Computed values

[r2SCAN meta-GGA] As4W5, film, in (110) orientation,, about 14 Å thick: density of states within about 0.2 eV of the Fermi level = 0.513 states/eV per atom
[DFT-LDA] trigonal Al4Ga2N3P3 (space group P3m1, No. 156), In(Ga) defect (4-fold site), 1 in 8 (remark: doubtful: it includes the strain energy of another functional's geometry): substitution energy = 1.06 eV